Simulation summary

crystal	symmetry	system	method	remark	formation enthalpy [eV]
W6PCl17	Imm2	neutral W vacancy (8-fold site), 24-atom cell, from the pure elements	rVV10	-	2.00
La2AgCu3As4 (lanthanum silver copper arsenide)	P-4m2, No. 115	neutral arsenic vacancy (V_As) (site 3 of 3), 30-atom cell, from the pure elements	r2SCAN+D3(BJ)-ATM	doubtful: it includes the strain energy of another functional's geometry	2.53
Mn-Fe-Pt-Ni compound MnFe2PtNi12	I4/mmm, No. 139	neutral platinum-on-iron antisite (Pt_Fe), 32-atom cell, from the pure elements	MACE-MPA-0 (machine-learned potential)	-	0.29
BrNaO2S	P2_1/m, No. 11	neutral sodium vacancy (V_Na), 30-atom cell, from the pure elements	MS-B86bl	doubtful: it includes the strain energy of another functional's geometry	4.15
Ni4AuAl3	P4/mmm	neutral Ni vacancy, 32-atom cell, from the pure elements	MACE-MPA-0 (machine-learned potential)	-	0.93
CdHg2S3 (cadmium mercury sulfide)	I-4m2, No. 119	neutral mercury-on-sulfur antisite (Hg_S) (next to 4 Hg), 30-atom cell, from the pure elements	HSE06	doubtful: it includes the strain energy of another functional's geometry	2.94
InGaAs2 (indium gallium arsenide)	P-4m2, No. 115	neutral gallium vacancy (V_Ga), 32-atom cell, from the pure elements	LDA	doubtful: it includes the strain energy of another functional's geometry	3.32
Ca-Sc-Pt-Ga compound CaScPt2Ga2	P-3m1, No. 164	neutral scandium-on-platinum antisite (Sc_Pt), 36-atom cell, from the pure elements	PBEsol	-	2.32
TiMo3S5Se3	Cm	neutral S vacancy (site 4 of 5), 24-atom cell, from the pure elements	HSE06+D3(BJ)	doubtful: it includes the strain energy of another functional's geometry	4.02
Pd-Zn compound PdZn5	P-62m, No. 189	neutral palladium vacancy (V_Pd), 36-atom cell, Pd-rich	r2SCAN+SOC	-	1.94
La-Ag-Zn-Ga compound La2AgZn3Ga4	P-4m2, No. 115	neutral zinc vacancy (V_Zn) (4-fold site), 30-atom cell, from the pure elements	SOGGA	doubtful: it includes the strain energy of another functional's geometry	1.89
SrMg9Pd3	P-1	neutral Pd vacancy (next to 8 Mg and 2 Pd), 26-atom cell, from the pure elements	PET-OMat-S (machine-learned potential)	-	2.35
Hf2VPtN (hafnium vanadium platinum nitride)	P4/mmm, No. 123	neutral platinum vacancy (Vac_Pt), 30-atom cell, from the pure elements	r²SCAN	-	3.72
GeS2Sc4	P2_1/m, No. 11	neutral germanium vacancy (V_Ge), 28-atom cell, from the pure elements	PBEsol	-	2.79
Hf2ZrTiN2 (hafnium zirconium titanium nitride)	Amm2, No. 38	neutral hafnium vacancy (V_Hf), 24-atom cell, from the pure elements	BEEF-vdW	doubtful: it includes the strain energy of another functional's geometry	3.64
Ti-Rh-In compound Ti3Rh2In3	P-62m, No. 189	neutral rhodium-on-titanium antisite (Rh_Ti), 24-atom cell, from the pure elements	HSE06	doubtful: it includes the strain energy of another functional's geometry	1.09